Q: What does PBEsol on rescaled r2SCAN geometries give for interstitial H paired with Ti substituting for Rh in Rh in Fm-3m, cubic (cell with 108 lattice sites, defect–defect distance 2.07 Å, 4 bridging host atoms, H 5-fold coordinated to Rh) (remark: not checked against measurements)?
A: The binding energy E_b (positive values indicate an attractive interaction) is 0.029 eV.

Q: What does HSE06 on r2SCAN geometries give for magnesium-doped 4H-SiC (P6_3mc) with [Mg_C] = 7.6×10²⁰ cm⁻³ (1.56% of that sublattice) (periodic array of neutral dopants, hexagonal site beside 4 Si, at the undoped r2SCAN lattice, site symmetry m, no SOC) (remark: not checked against measurements; another form is close in energy, and other methods may prefer it)?
A: The doping-induced shift of the lowest sublevel of the split E_c (minority spin, ↓) is -1.692 eV, the spectral weight, lowest split CBM level (minority spin) is 8 %, the doping-induced shift of the second-lowest level of the split conduction band edge (minority spin) is 0.034 eV, the minority-spin spectral weight of the second-lowest level of the split conduction band edge is 62 %, the minority-spin ΔE_CB of the third-lowest split conduction band edge level on doping is 0.241 eV and the minority-spin spectral weight of the third-lowest split conduction-band-edge level is 12 %.

Q: What does optB88-vdW//rev-vdW-DF2 give for the elementary step HCOOH* → CHOH* + O* on PF3-covered Ir(111) with 2.9 preadsorbed PF3 per nm² (A = 1.03 nm²) (remark: not checked against measurements)?
A: The Δ_rE for separately adsorbed species is 0.25 eV.

Task: estimate the B2GP-PLYP-D3(BJ)//ωB97X-D3(BJ) result for the gas-phase dissociative electron attachment e⁻ + SiF3(hmds) → SiF2(hmds) + F⁻ (hmds: bis(trimethylsilyl)amido) (remark: not checked against measurements).
Answer: 0 K thermochemical threshold energy 3.64 eV